According to PET-OMAD-S (machine-learned potential), a (1 0 0) slab of GeSiO4 (Pmn21) (4.2 Å slab) has a surface energy per unit area of 2.32 J/m2.
At the PET-OMAD-S (machine-learned potential) level, the (110) surface of TaRu2Al (P4/mmm) (6.5 Å film) shows a surface energy per unit area of 2.62 J/m2.
At the PET-OMAD-S (machine-learned potential) level, the (101) surface of Mg2Zn (I4/mmm) (6.2 Å film) shows a surface energy per unit area of 0.86 J/m2.
At the PET-MAD-S 1.6 (machine-learned potential) level, a (11-20) slab of TaWN2 (P-6m2) (8.7 Å slab) shows a surface energy per unit area of 2.35 J/m2.
According to PBEsol, a (0 1 0) slab of InGa2P3 (Imm2) (17.7 Å slab) has a surface energy per unit area of 0.83 J/m2.
At the PW91 level, the (010) surface of Au2O3 (Fdd2) (13.0 Å film) shows a surface energy per unit area of 1.23 J/m2.
At the LDA level, a (1 1 0) slab of β-gallium nitride (6.4 Å slab) (remark: doubtful: it includes the strain energy of another functional's geometry) shows a surface energy per unit area of 2.09 J/m2.
According to PET-OMat-S+D3(BJ) (machine-learned potential), a (1 1 0) slab of zincblende mercury sulfide (14.6 Å slab) has a surface energy per unit area of 0.37 J/m2.
At the r2SCAN level, the (100) surface of MgCoO2 (Pmn21) (9.8 Å film) (remark: not the ground state; doubtful: it includes the strain energy of another functional's geometry) shows a surface energy per unit area of 1.33 J/m2.
According to PET-MAD-S 1.6 (machine-learned potential), a (0 0 1) slab of NaCl-type yttrium monosulfide (16.6 Å slab) has a surface energy per unit area of 0.60 J/m2.
As measured, TiO2 (rutile, P42/mnm) has a mean surface energy of 2.2 J/m² (anhydrous surface). According to rev-vdW-DF2, a (1 0 0) slab of bronze-phase titanium dioxide (5.9 Å slab) (remark: doubtful: it includes the strain energy of another functional's geometry) has a surface energy per unit area of 0.58 J/m2.
According to PBE, a (1 1 0) slab of rubidium chloride (RbCl) (Pm-3m) (16.5 Å slab) (remark: doubtful: it includes the strain energy of another functional's geometry) has a surface energy per unit area of 0.15 J/m2.
At the PBE level, a (1 0 0) slab of Al3N2P (Imm2) (5.0 Å slab) shows a surface energy per unit area of 1.32 J/m2.
According to WC, a (1 0 0) slab of Pb2SSe (P4/nmm) (6.4 Å slab) (remark: doubtful: it includes the strain energy of another functional's geometry) has a surface energy per unit area of 0.59 J/m2.
According to PW91, a (1 0 0) slab of tin antimonide (SnSb) (P4/mmm) (9.3 Å slab) (remark: doubtful: it includes the strain energy of another functional's geometry) has a surface energy per unit area of 0.34 J/m2.
According to SevenNet-l3i5 (machine-learned potential), a (1 0 0) slab of manganese aluminum boride MAB phase (Cmmm) (5.8 Å slab) has a surface energy per unit area of 2.80 J/m2.